Computed values

## Ag2 Ga2 Se1 Te3 [Fmm2, orthorhombic]
HSE06 results
remark: doubtful: it includes the strain energy of another functional's geometry
energy relative to the composition-weighted average of AgGaTe2 and AgGaSe2 in their P-4m2 forms: 8.936 meV per atom

## TaNO [I41md], (100) surface, 7.8 Å film
HSE06 results
surface formation energy: 0.96 J/m^2

## Mo1 Ni5 Pt6 [Cmmm, orthorhombic], neutral antisite Pt on the Ni sublattice (site 3 of 3), relative to the pure elements, supercell of 36 atoms
PBEsol results
formation energy: 0.24 eV

## Ca1 Ga2 Mg5 [Immm, orthorhombic], Si-on-Ga substitution, 1/6 substitution
LDA results
electronic density of states near the Fermi level (within about 0.4 eV): 0.372 states/eV per atom

## vacancy-ordered double perovskite K2RuBr6, Se-on-Br substitution, 1/24 substitution
LDA results
remark: doubtful: it includes the strain energy of another functional's geometry
ΔE_sub: 1.71 eV

## scandium monoselenide [P63/mmc, hexagonal], I-on-Se substitution (site 1 of 2), 1/16 substitution
LDA results
ΔE_sub: 2.30 eV

## Pb2 Se1 Sn1 Te2 (11-20) surface [P3m1, trigonal], thickness t = 8.9 Å
r2SCAN results
theoretical lowest direct bandgap: 1.261 eV

## Al1 As3 B1 Ga1 [Cm, monoclinic]
r2SCAN results
directional harmonic mean hole mass ⟨1/mh*⟩⁻¹: 0.194 m_0

## Ag2 Al8 Cu3 [Cmmm, orthorhombic], neutral antisite Ag on the Cu sublattice (14-fold site), 26-atom host supercell
rMS-RPBEl results
electronic density of states near the Fermi level (within about 0.4 eV): 0.252 states/eV per atom

## Cs1 Hg1 Li1 Se2 [Cmme, orthorhombic], Cu-on-Hg substitution, 1/6 substitution
HSE06 results
remark: doubtful: it includes the strain energy of another functional's geometry
ΔE_sub: 1.18 eV

## O5 Ru2 [C2/c, monoclinic], C-on-O substitution (site 3 of 3), 1/20 substitution
r2SCAN results
lattice constant a: 12.24 Å
cell parameter along the b axis: 4.722 Å
lattice parameter c: 5.266 Å
average distance from the dopant site to its 3 nearest neighbors: 1.956 Å
per-atom volume change ΔV/V0: 1.162 %

## Pd2Si [P31m], Li substituting for Si (site 2 of 2), 1 in 9
PBEsol results
lattice constant a: 6.496 Å
lattice parameter c: 3.421 Å
average distance from the dopant site to its 9 nearest neighbors: 2.651 Å
per-atom volume change ΔV/V0: 0.142 %